PBE0-D3(BJ)//ωB97X-D3(BJ) run on the gas-phase dissociation Ti(OtBu)3 → Ti(OtBu)2 + OtBu (remark: not checked against measurements) finished: bond dissociation energy at 0 K = 4.62 eV
r2SCAN-D4//ωB97X-D3(BJ) run on gas-phase dissociation CF3COMe → CF3C(O)CH2 + H, parent molecule: 1,1,1-trifluoroacetone (remark: not checked against measurements) finished: bond dissociation energy at 0 K = 3.83 eV